r²SCAN gives cobalt interstitial in amorphous LaAlO₃ (charge state q = 0, arithmetic mean over cells) (remark: not checked against measurements; a learned potential made the glass) an overall barrier to travel 10 Å from the most stable position of 1.48 eV.

r2SCAN+rVV10 on r2SCAN geometries gives one extra Be atom in porous carbon-doped silicon oxide (SiCOH) with two methyl groups for each three Si (charge state q = 0, arithmetic mean over cells) (remark: not checked against measurements; the glass is a bond-switching model; a saddle is unconfirmed; a lower path may be missing) an overall barrier to travel 10 Å from the most stable position of 2.85 eV.

PBEsol on r2SCAN geometries gives an extra W atom in organosilicate glass (SiCOH) with one methyl group to each Si (charge +1, mean over cells) (remark: not checked against measurements; the glass is a bond-switching model; a saddle is unconfirmed; a lower path may be missing; an electronic state is unsure) an overall barrier to travel 10 Å from the most stable position of 4.56 eV.

PBEsol on r2SCAN geometries predicts that tungsten interstitial in amorphous Si₃N₄ (charge state q = +1, arithmetic mean over cells) (remark: not checked against measurements; a learned potential made the glass; an electronic state is unsure; a saddle is unconfirmed; the guest binds to a flaw of the glass in some cells; the glass settles at the lowest site, which raises the barrier) has an overall barrier to travel 10 Å from the most stable position of 4.75 eV.

PBEsol on r2SCAN geometries predicts that normal-density amorphous SiO₂ prepared by bond switching with a single Rh interstitial (charge state q = +1, arithmetic mean over cells) (remark: not checked against measurements; the glass is a bond-switching model) has an overall barrier to travel 10 Å from the most stable position of 0.73 eV.

r2SCAN+rVV10 on r2SCAN geometries gives an extra Pt atom in amorphous Si3N4 (charge 0, mean over cells) (remark: not checked against measurements; a learned potential made the glass; the guest binds to a flaw of the glass in some cells; a lower path may be missing; the glass settles at the lowest site, which raises the barrier) an overall barrier to travel 10 Å from the most stable position of 3.93 eV.

PBEsol on r2SCAN geometries predicts that one extra Co atom in porous carbon-doped silicon oxide (SiCOH) with two methyl groups for each three Si (charge state q = +1, arithmetic mean over cells) (remark: not checked against measurements; the glass is a bond-switching model; a saddle is unconfirmed; a lower path may be missing) has an overall barrier to travel 10 Å from the most stable position of 0.71 eV.

PBEsol on r2SCAN geometries gives cobalt interstitial in amorphous Al₂SiO₅ (charge state q = +2, arithmetic mean over cells) (remark: not checked against measurements; a learned potential made the glass) an overall barrier to travel 10 Å from the most stable position of 2.19 eV.

r²SCAN gives one excess Ag atom in hydrogenated a-SiCN at 39 at.% H (charge state q = +1, arithmetic mean over cells) (remark: not checked against measurements; the glass is a bond-switching model) an overall barrier to travel 10 Å from the most stable position of 1.14 eV.

HSE06 on r2SCAN geometries gives lithium interstitial in amorphous GeS₂ (charge state q = +1, arithmetic mean over cells) (remark: not checked against measurements; a learned potential made the glass; the guest binds to a flaw of the glass in some cells) an overall barrier to travel 10 Å from the most stable position of 0.40 eV.

PBEsol on r2SCAN geometries gives zinc interstitial in amorphous HfO₂ (charge state q = +2, arithmetic mean over cells) (remark: not checked against measurements; a learned potential made the glass) an overall barrier to travel 10 Å from the most stable position of 2.37 eV.

DD-PBE0 on r2SCAN geometries predicts that gold interstitial in amorphous SiO₂ (charge state q = +1, arithmetic mean over cells) (remark: the same calculation in r2SCAN missed its lab check; a learned potential made the glass) has an overall barrier to travel 10 Å from the most stable position of 0.77 eV.